Randomly placed Sb atoms on Si sites in Si2Ti (Fddd, no. 70) (2.9 defects per 100 lattice sites, i.e. 4% of the Si sublattice, static lattice, directionally averaged) was studied in LDA + Kubo-Greenwood on PBEsol geometries (remark: the extrapolation to zero broadening is over 20% unsure; may be somewhat high, as the method gives the perfect crystal a resistivity too), where its residual resistivity ρ0 equals 5.1 μΩ·cm and its specific residual resistivity of the defects ρ0/c equals 1.8 μΩ cm per % of sites.
Randomly placed Cl atoms on Al sites in Al3Sc (Pm-3m, no. 221) (2.9 defects per 100 lattice sites, i.e. 4% of the Al sublattice, static lattice, directionally averaged) was studied in LDA + Kubo-Greenwood on PBEsol geometries, where its residual resistivity ρ0 equals 48.7 μΩ·cm and its specific residual resistivity of the defects ρ0/c equals 17 μΩ cm per % of sites.
Randomly placed Sn atoms on Ta sites in Ta (Im-3m, no. 229) (mean over directions with stationary atoms, 3.0 defects for every 100 sites of the host lattice) was studied in r2SCAN + Kubo-Greenwood on PBEsol geometries, where its residual resistivity ρ0 equals 20.5 μΩ·cm and its specific residual resistivity of the defects ρ0/c equals 6.8 μΩ cm per % of sites.
Within LDA + Kubo-Greenwood on PBEsol geometries, randomly placed Co atoms on Ni sites in NiSi (Pnma, no. 62) (3.1 defects per 100 lattice sites, i.e. 6% of the Ni sublattice, static lattice, directionally averaged) (remark: the extrapolation to zero broadening is over 20% unsure) is found to have a residual resistivity ρ0 of 6.6 μΩ·cm and a specific residual resistivity of the defects ρ0/c of 2.1 μΩ cm per % of sites.
Within LDA + Kubo-Greenwood on PBEsol geometries, randomly placed Mg atoms on Al sites in Al (Fm-3m) (5.8 per 100 lattice sites, atoms at rest, averaged over directions) is found to have a residual resistivity ρ0 of 2.4 μΩ·cm and a specific residual resistivity of the defects ρ0/c of 0.42 μΩ cm per % of sites.
amorphous W48B12N40 (melt-quenched, atoms at rest) was studied in r2SCAN + Kubo-Greenwood on PBEsol geometries (remark: this method missed its lab check on glasses; some light atoms bonded to each other; not fully relaxed; a learned potential made the glass), where its residual resistivity equals 276 μΩ·cm.
Randomly placed Ar atoms on Cu sites in Cu (Fm-3m, no. 225) (mean over directions with stationary atoms, 5.8 defects for every 100 sites of the host lattice) was studied in PBEsol + Kubo-Greenwood (remark: the lattice partly rebuilt itself on relaxing; a cell changed shape, which a film might not allow), where its residual resistivity ρ0 equals 31.1 μΩ·cm and its specific residual resistivity of the defects ρ0/c equals 5.4 μΩ cm per % of sites.
Randomly placed Ni atoms on Mo sites in Mo (Im-3m, no. 229) (mean over directions with stationary atoms, 3.0 defects for every 100 sites of the host lattice) was studied in r2SCAN + Kubo-Greenwood on PBEsol geometries, where its residual resistivity ρ0 equals 18.8 μΩ·cm and its specific residual resistivity of the defects ρ0/c equals 6.3 μΩ cm per % of sites.
amorphous Co65Ti35 (a-Co65Ti35) (melt-quenched, parallel starting moments, static atoms, Mott two-current combination) was studied in LDA + Kubo-Greenwood on PBEsol geometries (remark: the same calculation in PBEsol missed its lab check on glasses; spin mixing could raise it; a learned potential made the glass), where its residual resistivity equals 143 μΩ·cm.
Randomly placed Os atoms on Si sites in OsSi (Pm-3m, no. 221) (6.1 defects per 100 total sites or 12% of Si sites, initial moments parallel, no phonons, isotropic average, spin-up and spin-down conductivities summed) was studied in LDA + Kubo-Greenwood on PBEsol geometries (remark: spin mixing could raise it; spin-orbit coupling, which is left out, would probably raise it; relaxed without spin), where its residual resistivity ρ0 equals 153 μΩ·cm and its specific residual resistivity of the defects ρ0/c equals 25 μΩ cm per % of sites.
Within r2SCAN + Kubo-Greenwood on PBEsol geometries, amorphous Ru60Al15C25 (melt-quenched, atoms at rest) (remark: this method missed its lab check on glasses; some light atoms bonded to each other; not fully relaxed; a learned potential made the glass) is found to have a residual resistivity of 174 μΩ·cm.
Within PBEsol + Kubo-Greenwood, randomly placed Si vacancies in TiSi (Pnma) (3.1 per 100 lattice sites, or 6% of the Si sites, begun with parallel moments, atoms at rest, averaged over directions, two spin channels in parallel) (remark: spin mixing could raise it; may be somewhat high, as the method gives the perfect crystal a resistivity too; the host has few or slow carriers, so it may be off severalfold; relaxed without spin) is found to have a residual resistivity ρ0 of 142 μΩ·cm and a specific residual resistivity of the defects ρ0/c of 45 μΩ cm per % of sites.
amorphous Ru65W35 (a-Ru65W35) (static configuration from a melt quench) was studied in r2SCAN + Kubo-Greenwood on PBEsol geometries (remark: this method missed its lab check on glasses; a learned potential made the glass), where its residual resistivity equals 117 μΩ·cm.
Randomly placed Cl atoms on Ir sites in Ir (Fm-3m, no. 225) (mean over directions with stationary atoms, 2.9 defects for every 100 sites of the host lattice) was studied in LDA + Kubo-Greenwood on PBEsol geometries, where its residual resistivity ρ0 equals 14.6 μΩ·cm and its specific residual resistivity of the defects ρ0/c equals 5.1 μΩ cm per % of sites.
Within LDA + Kubo-Greenwood on PBEsol geometries, randomly placed Sn atoms on Al sites in AlRu (Pm-3m, no. 221) (25.0 defects per 100 lattice sites, i.e. 50% of the Al sublattice, static lattice, directionally averaged) (remark: the extrapolation to zero broadening is over 20% unsure) is found to have a residual resistivity ρ0 of 4.9 μΩ·cm and a specific residual resistivity of the defects ρ0/c of 0.20 μΩ cm per % of sites.
Randomly placed Zr atoms on Al sites in Zr4Al3 (P6/mmm) (6.2 per 100 lattice sites, or 14% of the Al sites, atoms at rest, averaged over directions) was studied in LDA + Kubo-Greenwood on PBEsol geometries, where its residual resistivity ρ0 equals 110 μΩ·cm and its specific residual resistivity of the defects ρ0/c equals 18 μΩ cm per % of sites.
Within LDA + Kubo-Greenwood on PBEsol geometries, randomly placed Co atoms on Ni sites in NiSi2 (Fm-3m, no. 225) (2.9 defects per 100 lattice sites, i.e. 9% of the Ni sublattice, static lattice, directionally averaged) (remark: over 15% unsure, as the sampled cells differ; the extrapolation to zero broadening is over 20% unsure; may be somewhat high, as the method gives the perfect crystal a resistivity too) is found to have a residual resistivity ρ0 of 4.7 μΩ·cm and a specific residual resistivity of the defects ρ0/c of 1.6 μΩ cm per % of sites.
Randomly placed Ge atoms on W sites in W (Im-3m, no. 229) (mean over directions with stationary atoms, 12.0 defects for every 100 sites of the host lattice) was studied in r2SCAN + Kubo-Greenwood on PBEsol geometries (remark: spin-orbit coupling, which is left out, would probably raise it), where its residual resistivity ρ0 equals 123 μΩ·cm and its specific residual resistivity of the defects ρ0/c equals 10 μΩ cm per % of sites.
Randomly placed Mg atoms on Al sites in AlNi (Pm-3m, no. 221) (25.0 defects per 100 lattice sites, i.e. 50% of the Al sublattice, static lattice, directionally averaged) was studied in PBEsol + Kubo-Greenwood, where its residual resistivity ρ0 equals 9.3 μΩ·cm and its specific residual resistivity of the defects ρ0/c equals 0.37 μΩ cm per % of sites.
Randomly placed S atoms on Rh sites in Rh (Fm-3m, no. 225) (mean over directions with stationary atoms, 12.0 defects for every 100 sites of the host lattice) was studied in PBEsol + Kubo-Greenwood (remark: many defects may have changed form on relaxing; not fully relaxed), where its residual resistivity ρ0 equals 49.0 μΩ·cm and its specific residual resistivity of the defects ρ0/c equals 4.1 μΩ cm per % of sites.
Within PBEsol + Kubo-Greenwood, randomly placed S atoms on N sites in ZrN (Fm-3m) (2.9 per 100 lattice sites, or 6% of the N sites, atoms at rest, averaged over directions) is found to have a residual resistivity ρ0 of 9.1 μΩ·cm and a specific residual resistivity of the defects ρ0/c of 3.2 μΩ cm per % of sites.
Within PBEsol + Kubo-Greenwood, randomly placed Nb atoms on Al sites in CuAl2 (I4/mcm) (6.2 per 100 lattice sites, or 9% of the Al sites, atoms at rest, averaged over directions) is found to have a residual resistivity ρ0 of 81.9 μΩ·cm and a specific residual resistivity of the defects ρ0/c of 13 μΩ cm per % of sites.
amorphous Co50Ta50 (a-Co50Ta50) (melt-quenched, parallel starting moments, static atoms, Mott two-current combination) was studied in LDA + Kubo-Greenwood on PBEsol geometries (remark: the same calculation in PBEsol missed its lab check on glasses; spin mixing could raise it; a learned potential made the glass), where its residual resistivity equals 139 μΩ·cm.
amorphous Co50W50 (a-Co50W50) (melt-quenched, parallel starting moments, static atoms, Mott two-current combination) was studied in PBEsol + Kubo-Greenwood (remark: this method missed its lab check on glasses; spin mixing could raise it; a learned potential made the glass), where its residual resistivity equals 123 μΩ·cm.